monoclinic HfO2(-111) hydroxylated to 2.3 bridged and 2.3 terminal OH groups/nm², O atom (bonded to C, and to Hf of the surface; accepting an H bond from O) of intact adsorbed 2,2,6,6-tetramethyl-3,5-heptanedione (enol), areal coverage of 0.57 per square nanometer
functional: r²SCAN on r²SCAN+rVV10 geometries
remark: at best metastable, as a reacted form is lower
ground-state QTAIM charge of O: -1.24 e
atoms-in-molecules (AIM) charge on O with the core vacancy present and its charge counted: -0.75 e
number of electrons gained by the adsorbate on core-hole formation from Bader analysis, which overestimates the charge transfer: 0.14